r²SCAN on HSE06 geometries gives the Sc-La pair (Sc_Hf–La_Hf) in hafnium zirconate [Pc] (polar orthorhombic phase, Hf and Zr in alternate (001) planes, charge -1, spin 1/2, about C1 symmetry, nucleus: O with 1 O at 2.08 Å, 1 Zr at 2.09 Å, 1 Sc at 2.10 Å and 1 La at 2.31 Å, with the most spin) (remark: this charge is never the stable one; in a test radical the isotropic part was over 25% off the all-electron value) an isotropic ¹⁷O hyperfine coupling a of -87.5 MHz and an axial ¹⁷O hyperfine coupling b (A∥ = a + 2b) of -81.7 MHz. r²SCAN on HSE06 geometries gives an Ir atom occupying an Al lattice site in alpha-aluminum(III) oxide (charge -1, spin 1/2, about C1 symmetry, nucleus: O with 4 Al at 1.80 to 2.02 Å, 4.3 Å from the atom with the most spin) (remark: in a test radical the isotropic part was over 25% off the all-electron value) an isotropic ¹⁷O hyperfine coupling a of -6.93 MHz and an axial ¹⁷O hyperfine coupling b (A∥ = a + 2b) of -0.79 MHz. PBEsol on HSE06 geometries gives the Hf-Ga pair (Hf_Zr–Ga_Zr) in m-zirconium(IV) oxide (charge 0, spin 1/2, about C1 symmetry, nucleus: O with 1 Ga at 2.17 Å and 2 Zr at 2.28 to 2.29 Å, with the most spin) (remark: a lower, rearranged state exists) an isotropic ¹⁷O hyperfine coupling a of -23.6 MHz, an axial ¹⁷O hyperfine coupling b (A∥ = a + 2b) of -89.5 MHz, a quadrupole coupling eQVzz/h of ¹⁷O of -8.82 MHz and a net spin on the atom (in its Voronoi cell) of 0.623 electrons. PBEsol on HSE06 geometries predicts that the In-F pair (In_Hf–F_O) in monoclinic hafnium(IV) oxide (charge +1, spin 1/2, on the O site with 3 Hf at a mean 2.08 Å, about C1 symmetry, nucleus: O with 2 Hf at 2.04 to 2.10 Å and 1 In at 2.09 Å, 2.81 Å from the atom with the most spin) has an isotropic ¹⁷O hyperfine coupling a of -3.81 MHz, an axial ¹⁷O hyperfine coupling b (A∥ = a + 2b) of -9.05 MHz, a quadrupole coupling eQVzz/h of ¹⁷O of -1.96 MHz and a net spin on the atom (in its Voronoi cell) of 0.057 electrons. HSE06 predicts that the P-Ga pair (P_Si–Ga_Si) in alpha-quartz silicon(IV) oxide [P3₂21] (charge +1, spin 1/2, about C1 symmetry, nucleus: O with 2 Si at 1.59 to 1.64 Å, 2.59 Å from the atom with the most spin) (remark: HSE06, which gave the structure, may spread the hole too far) has an isotropic ¹⁷O hyperfine coupling a of -1.34 MHz, an axial ¹⁷O hyperfine coupling b (A∥ = a + 2b) of -6.88 MHz, a quadrupole coupling eQVzz/h of ¹⁷O of -5.13 MHz, a field-gradient asymmetry η of 0.24, a net spin on the atom (in its Voronoi cell) of 0.035 electrons and a net s spin on the atom (in its PAW sphere) of 0.001 electrons.